- Cs2TlCl3 (space group Immm): RS-DDH computed VBM–CBM gap 6.45 eV
- Sc2HfInC (space group P4/mmm): r2SCAN computed VBM–CBM gap 0.00 eV
- AgScSe2 (space group R-3m): HSE06 computed VBM–CBM gap 1.94 eV
- ordered AlP0.25As0.75 (space group C2/m): HSE06 computed VBM–CBM gap 0.00 eV
- WPd3 (space group I4/mmm), +2% uniaxial strain along [110], other dimensions held: HSE06 computed VBM–CBM gap 0.00 eV
- Ba2SeF2 (space group I4/mmm): r2SCAN computed VBM–CBM gap 3.22 eV
- gamma-MoC (space group P-6m2), +1% biaxial strain in the (0001) plane: HSE06 computed VBM–CBM gap 0.00 eV; vs observed: unstrained MoC (phase not stated): band gap = 0 eV (a metal, no gap)
- Pb3CdSSe3 (space group Imm2), -0.5% biaxial strain in the (001) plane: GLLB-SC computed VBM–CBM gap 1.48 eV
- ordered MgS0.2Se0.8 (space group I4/mmm): HSE06 computed VBM–CBM gap 2.85 eV
- Ge2Si3C2 (space group R3m), at 2 GPa: HSE06 computed VBM–CBM gap 0.00 eV
- MgAl2O4 (space group Imma): SCAN computed VBM–CBM gap 5.60 eV
- Al5P2AsBi2 (space group I-4m2), on the lattice of Al5P2AsSb2: PBEsol computed VBM–CBM gap 0.24 eV
- Zn3PtGa4 (space group P4/mmm): r2SCAN+SOC computed VBM–CBM gap 0.00 eV
- Ca6Si2O (space group Fm-3m): SG4 (remark: doubtful: the gap is so narrow that the bands may be crossed or inverted) computed VBM–CBM gap 0.14 eV
- ordered Hf0.5Zr0.5W2 (space group F-43m): r2SCAN computed VBM–CBM gap 0.00 eV
- InAl3AsSb3 (space group Cm), at 1 GPa: PBE0-1/3 computed VBM–CBM gap 2.11 eV